First-principles data

* Ag$_{2}$BeSnS$_{4}$ [I$\bar{4}$2m, tetragonal]: r2SCAN meta-GGA bulk modulus 66 GPa